{"compound": "amorphous In-Ga-Zn oxide (In:Ga:Zn = 1:1:4)", "system": "12 O atoms (those within 4 Å of the defect) at an O vacancy holding one H (charge -1; as H on metal; the missing O was bonded to 1 Ga and 2 Zn; nearest metals Ga at 1.9 Å, Zn at 2.0 Å, Zn at 2.5 Å, Zn at 3.5 Å and Zn at 3.6 Å)", "method": "r²SCAN", "remark": "not checked against measurements; a learned potential made the glass; metals trap two of the electrons, and in HSE06 such forms are almost never as stable as charge +1; includes a lasting rearrangement of the glass; without the cell's charged background, about 0.2 eV higher per unit of positive charge", "mean initial-state chemical shift in O 1s binding energy with respect to the same sites in the defect-free host [eV]": 0.13}
{"compound": "amorphous InGaZnO4 with a low mass density of 4.75 g cm⁻³", "system": "13 O atoms (those within 4 Å of the defect) at an O vacancy holding one H (charge +1; as H on metal; the missing O was bonded to 1 In, 1 Ga and 2 Zn; nearest metals Zn at 1.7 Å, Zn at 1.9 Å, Ga at 2.2 Å, In at 2.5 Å and Zn at 3.1 Å)", "method": "r²SCAN", "remark": "not checked against measurements; a learned potential made the glass; without the cell's charged background, about 0.2 eV higher per unit of positive charge", "mean initial-state chemical shift in O 1s binding energy with respect to the same sites in the defect-free host [eV]": 0.09}
{"compound": "amorphous-phase In2O3", "system": "13 O atoms (those within 4 Å of the defect) at an O vacancy (charge 0; the missing O was bonded to 4 In; nearest metals In at 2.0 Å, In at 2.0 Å, In at 2.4 Å, In at 2.7 Å and In at 4.0 Å)", "method": "r²SCAN", "remark": "not checked against measurements; a learned potential made the glass; it may ionize in a larger cell", "mean initial-state chemical shift in O 1s binding energy with respect to the same sites in the defect-free host [eV]": 0.04}
{"compound": "amorphous phase of In-Ga-Zn-O with 4:2:3 cation stoichiometry", "system": "11 non-hydroxyl O atoms (those within 4 Å of the defect) at interstitial H (charge +1; as a hydroxyl; nearest metals Zn at 2.4 Å, In at 2.5 Å, Zn at 2.5 Å, In at 2.6 Å and In at 2.6 Å)", "method": "r²SCAN", "remark": "not checked against measurements; a learned potential made the glass; without the cell's charged background, about 0.2 eV higher per unit of positive charge", "mean initial-state chemical shift in O 1s binding energy with respect to the same sites in the defect-free host [eV]": 0.12}
{"compound": "amorphous indium-gallium oxide (1:2 In:Ga)", "system": "14 O atoms (those within 4 Å of the defect) at an O vacancy (charge +2; the missing O was bonded to 1 In and 2 Ga; nearest metals Ga at 1.7 Å, Ga at 1.9 Å, In at 2.2 Å, In at 3.2 Å and Ga at 3.5 Å)", "method": "r²SCAN", "remark": "not checked against measurements; a learned potential made the glass; without the cell's charged background, about 0.2 eV higher per unit of positive charge", "mean initial-state chemical shift in O 1s binding energy with respect to the same sites in the defect-free host [eV]": 0.14}
{"compound": "amorphous In-Ga oxide (In:Ga = 3:1)", "system": "11 O atoms (those within 4 Å of the defect) at an O vacancy holding one H (charge +1; as H on metal; the missing O was bonded to 1 In and 2 Ga; nearest metals Ga at 1.7 Å, In at 2.2 Å, Ga at 2.4 Å, Ga at 2.7 Å and Ga at 3.5 Å)", "method": "r²SCAN", "remark": "not checked against measurements; a learned potential made the glass; without the cell's charged background, about 0.2 eV higher per unit of positive charge", "mean initial-state chemical shift in O 1s binding energy with respect to the same sites in the defect-free host [eV]": 0.17}
{"compound": "monolayer WS2 capped with amorphous HfO2", "system": "model's 5 O atoms bonded to two Hf and one H in the amorphous HfO2 in a stack", "method": "PBEsol on HSE06+D3(BJ) geometries", "remark": "atoms' shifts narrowly missed their lab check; one small model of the interface", "mean initial-state O 1s core-level shift (CLS), referenced to the average BE inside the a-HfO2 [eV]": 0.61, "minimum initial-state ΔBE(O 1s) vs. mean line in the a-HfO2 interior [eV]": 0.40, "maximum initial-state O 1s core-level shift relative to the mean line inside the amorphous HfO2 [eV]": 0.79}
{"compound": "amorphous SiO2 on an amorphous InGaZnO4 substrate (structural model 2)", "system": "model's 5 O atoms bonded to two In, one Ga and one Zn in the amorphous InGaZnO4 in a stack", "method": "PBEsol on HSE06 geometries", "remark": "atoms' shifts narrowly missed their lab check; one small model of the interface", "mean initial-state O 1s core-level shift (CLS), referenced to the average BE inside the a-InGaZnO4 [eV]": 0.11, "minimum initial-state ΔBE(O 1s) vs. mean line in the a-InGaZnO4 interior [eV]": -0.31, "maximum initial-state O 1s core-level shift relative to the mean line inside the amorphous InGaZnO4 [eV]": 0.41}
{"compound": "amorphous phase of In-Ga-Zn-O with 3:1:2 cation stoichiometry", "system": "96 O atoms, no defects, quench #4", "method": "r²SCAN", "remark": "not checked against measurements; a learned potential made the glass", "O 1s XPS binding energy shift from the all-O average (initial-state approximation, mean of the 4 sites bonded to 2 Ga and 1 Zn) [eV]": -0.10, "O 1s XPS binding energy shift from the all-O average (initial-state approximation, mean of the 3 sites bonded to 1 Ga and 3 Zn) [eV]": 0.35, "O 1s XPS binding energy shift from the all-O average (initial-state approximation, mean of the 9 sites bonded to 2 In and 1 Ga) [eV]": -0.13, "average initial-state O 1s XPS chemical shift from the overall mean binding energy for the 6 atoms coordinated to 2 In, 1 Ga and 1 Zn [eV]": 0.23, "O 1s XPS binding energy shift from the all-O average (initial-state approximation, mean of the 5 sites bonded to 2 In and 1 Zn) [eV]": -0.55, "O 1s XPS binding energy shift from the all-O average (initial-state approximation, mean of the 12 sites bonded to 2 In and 2 Zn) [eV]": 0.03}
{"compound": "amorphous indium-zinc oxide (1:3 In:Zn)", "system": "13 O atoms (those within 4 Å of the defect) at interstitial H (charge -1; as H on metal; nearest metals Zn at 1.6 Å, Zn at 1.9 Å, In at 2.7 Å, Zn at 2.9 Å and Zn at 2.9 Å)", "method": "r²SCAN", "remark": "not checked against measurements; a learned potential made the glass; usually not the lowest form at this charge; includes a lasting rearrangement of the glass; without the cell's charged background, about 0.2 eV higher per unit of positive charge", "mean initial-state chemical shift in O 1s binding energy with respect to the same sites in the defect-free host [eV]": -0.03}
{"compound": "amorphous phase of In-Ga-Zn-O with 2:1:2 cation stoichiometry", "system": "12 O atoms (those within 4 Å of the defect) at an O vacancy holding one H (charge -1; as H on metal; the missing O was bonded to 2 In and 2 Zn; nearest metals In at 2.2 Å, In at 2.2 Å, Zn at 2.5 Å, Zn at 2.9 Å and Zn at 3.0 Å)", "method": "r²SCAN", "remark": "not checked against measurements; a learned potential made the glass; it may ionize in a larger cell; metals trap two of the electrons, and in HSE06 such forms are almost never as stable as charge +1; includes a lasting rearrangement of the glass; without the cell's charged background, about 0.2 eV higher per unit of positive charge", "mean initial-state chemical shift in O 1s binding energy with respect to the same sites in the defect-free host [eV]": -0.03}
{"compound": "amorphous phase of In-Ga-Zn-O with 2:2:1 cation stoichiometry", "system": "11 O atoms (those within 4 Å of the defect) at interstitial H (charge -1; as H on metal; nearest metals In at 1.7 Å, Ga at 2.5 Å, Ga at 2.6 Å, Ga at 3.3 Å and Ga at 3.3 Å)", "method": "r²SCAN", "remark": "not checked against measurements; a learned potential made the glass; the structure isn't a minimum in HSE06; usually not the lowest form at this charge; without the cell's charged background, about 0.2 eV higher per unit of positive charge", "mean initial-state chemical shift in O 1s binding energy with respect to the same sites in the defect-free host [eV]": -0.23}
{"compound": "amorphous In-Ga oxide (In:Ga = 1:5)", "system": "12 O atoms (those within 4 Å of the defect) at interstitial H (charge -1; as H on metal; nearest metals Ga at 1.5 Å, Ga at 2.8 Å, Ga at 3.1 Å, Ga at 3.3 Å and In at 3.4 Å)", "method": "r²SCAN", "remark": "not checked against measurements; a learned potential made the glass; usually not the lowest form at this charge; without the cell's charged background, about 0.2 eV higher per unit of positive charge", "mean initial-state chemical shift in O 1s binding energy with respect to the same sites in the defect-free host [eV]": -0.13}
{"compound": "amorphous phase of In-Ga-Zn-O with 1:1:2 cation stoichiometry", "system": "11 non-hydroxyl O atoms (those within 4 Å of the defect) at interstitial H (charge -1; as a hydroxyl; nearest metals Ga at 2.4 Å, In at 2.6 Å, Zn at 2.9 Å, Ga at 3.1 Å and Ga at 3.3 Å)", "method": "r²SCAN", "remark": "not checked against measurements; a learned potential made the glass; metals trap two of the electrons, and in HSE06 such forms are almost never as stable as charge +1; includes a lasting rearrangement of the glass; without the cell's charged background, about 0.2 eV higher per unit of positive charge", "mean initial-state chemical shift in O 1s binding energy with respect to the same sites in the defect-free host [eV]": -0.07}
{"compound": "HfO2 film on the In-terminated InAs(001) substrate", "system": "model's 11 O atoms bonded to two Hf and one In in the amorphous HfO2 in a stack", "method": "PBEsol on HSE06 geometries", "remark": "atoms' shifts narrowly missed their lab check; one small model of the interface", "mean initial-state O 1s core-level shift (CLS), referenced to the average BE inside the a-HfO2 [eV]": -0.02, "minimum initial-state ΔBE(O 1s) vs. mean line in the a-HfO2 interior [eV]": -0.40, "maximum initial-state O 1s core-level shift relative to the mean line inside the amorphous HfO2 [eV]": 0.26}
{"compound": "HfO2 on In3GaZn2O8 (both amorphous)", "system": "model's 2 O atoms bonded to one Ga, one Hf and one In in the amorphous In3GaZn2O8 in a stack", "method": "PBEsol on HSE06 geometries", "remark": "atoms' shifts narrowly missed their lab check; one small model of the interface", "mean initial-state O 1s core-level shift (CLS), referenced to the average BE inside the a-In3GaZn2O8 [eV]": -0.12, "minimum initial-state ΔBE(O 1s) vs. mean line in the a-In3GaZn2O8 interior [eV]": -0.13, "maximum initial-state O 1s core-level shift relative to the mean line inside the amorphous In3GaZn2O8 [eV]": -0.10}
{"compound": "amorphous phase of In-Ga-Zn-O with 5:1:3 cation stoichiometry", "system": "12 non-hydroxyl O atoms (those within 4 Å of the defect) at interstitial H (charge -1; as a hydroxyl; nearest metals Zn at 2.7 Å, In at 2.8 Å, In at 2.8 Å, In at 2.8 Å and Zn at 2.9 Å)", "method": "r²SCAN", "remark": "not checked against measurements; a learned potential made the glass; it may ionize in a larger cell; metals trap two of the electrons, and in HSE06 such forms are almost never as stable as charge +1; includes a lasting rearrangement of the glass; without the cell's charged background, about 0.2 eV higher per unit of positive charge", "mean initial-state chemical shift in O 1s binding energy with respect to the same sites in the defect-free host [eV]": 0.04}
{"compound": "amorphous In-Ga-Zn oxide (In:Ga:Zn = 2:1:1)", "system": "99 O atoms, defect-free, quenched sample 1", "method": "r²SCAN", "remark": "not checked against measurements; a learned potential made the glass", "O 1s XPS binding energy shift from the all-O average (initial-state approximation, mean of the 16 sites bonded to 2 In and 1 Ga) [eV]": -0.15, "O 1s XPS binding energy shift from the all-O average (initial-state approximation, mean of the 3 sites bonded to 2 In and 2 Ga) [eV]": 0.21, "average initial-state O 1s XPS chemical shift from the overall mean binding energy for the 16 atoms coordinated to 2 In, 1 Ga and 1 Zn [eV]": 0.16, "O 1s XPS binding energy shift from the all-O average (initial-state approximation, mean of the 6 sites bonded to 2 In and 1 Zn) [eV]": -0.25, "O 1s XPS binding energy shift from the all-O average (initial-state approximation, mean of the 7 sites bonded to 2 In and 2 Zn) [eV]": 0.04, "mean O 1s core-level binding-energy shift in the initial-state approximation for the 7 sites bonded to 3 In, with respect to the mean of all O sites [eV]": -0.27}
{"compound": "amorphous phase of In-Ga-Zn-O with 1:3:6 cation stoichiometry", "system": "13 non-hydroxyl O atoms (those within 4 Å of the defect) at interstitial H (charge +1; as a hydroxyl; nearest metals Zn at 2.4 Å, Zn at 2.5 Å, Zn at 2.7 Å, Ga at 2.9 Å and In at 2.9 Å)", "method": "r²SCAN", "remark": "not checked against measurements; a learned potential made the glass; without the cell's charged background, about 0.2 eV higher per unit of positive charge", "mean initial-state chemical shift in O 1s binding energy with respect to the same sites in the defect-free host [eV]": 0.14}
{"compound": "Al2O3 film on the In-terminated InAs(001) substrate", "system": "model's 3 O atoms bonded to one Al and one In in the amorphous Al2O3 in a stack", "method": "PBEsol on HSE06 geometries", "remark": "atoms' shifts narrowly missed their lab check; one small model of the interface", "mean initial-state O 1s core-level shift (CLS), referenced to the average BE inside the a-Al2O3 [eV]": -0.85, "minimum initial-state ΔBE(O 1s) vs. mean line in the a-Al2O3 interior [eV]": -0.94, "maximum initial-state O 1s core-level shift relative to the mean line inside the amorphous Al2O3 [eV]": -0.79}
{"compound": "amorphous In-Ga-Zn oxide (In:Ga:Zn = 4:1:1)", "system": "10 non-hydroxyl O atoms (those within 4 Å of the defect) at interstitial H (charge +1; as a hydroxyl; nearest metals Ga at 2.5 Å, In at 2.5 Å, In at 2.5 Å, Zn at 2.7 Å and In at 3.3 Å)", "method": "r²SCAN", "remark": "not checked against measurements; a learned potential made the glass; without the cell's charged background, about 0.2 eV higher per unit of positive charge", "mean initial-state chemical shift in O 1s binding energy with respect to the same sites in the defect-free host [eV]": 0.14}
{"compound": "amorphous In-Ga-Zn oxide (In:Ga:Zn = 1:4:1)", "system": "11 non-hydroxyl O atoms (those within 4 Å of the defect) at interstitial H (charge +1; as a hydroxyl; nearest metals Ga at 2.4 Å, Ga at 2.6 Å, In at 2.6 Å, Ga at 2.8 Å and Ga at 2.9 Å)", "method": "r²SCAN", "remark": "not checked against measurements; a learned potential made the glass; includes a lasting rearrangement of the glass; without the cell's charged background, about 0.2 eV higher per unit of positive charge", "mean initial-state chemical shift in O 1s binding energy with respect to the same sites in the defect-free host [eV]": 0.06}
{"compound": "amorphous indium-zinc oxide (1:5 In:Zn)", "system": "10 non-hydroxyl O atoms (those within 4 Å of the defect) at interstitial H (charge -1; as a hydroxyl; nearest metals Zn at 2.4 Å, Zn at 2.5 Å, In at 2.6 Å, Zn at 2.7 Å and In at 2.9 Å)", "method": "r²SCAN", "remark": "not checked against measurements; a learned potential made the glass; it may ionize in a larger cell; metals trap two of the electrons, and in HSE06 such forms are almost never as stable as charge +1; without the cell's charged background, about 0.2 eV higher per unit of positive charge", "mean initial-state chemical shift in O 1s binding energy with respect to the same sites in the defect-free host [eV]": -0.02}
{"compound": "Al2O3 on In3GaZn2O8 (both amorphous)", "system": "model's 4 O atoms bonded to two Zn, one Ga and one In in the amorphous In3GaZn2O8 in a stack", "method": "PBEsol on HSE06 geometries", "remark": "atoms' shifts narrowly missed their lab check; one small model of the interface", "mean initial-state O 1s core-level shift (CLS), referenced to the average BE inside the a-In3GaZn2O8 [eV]": 0.41, "minimum initial-state ΔBE(O 1s) vs. mean line in the a-In3GaZn2O8 interior [eV]": -0.01, "maximum initial-state O 1s core-level shift relative to the mean line inside the amorphous In3GaZn2O8 [eV]": 0.66}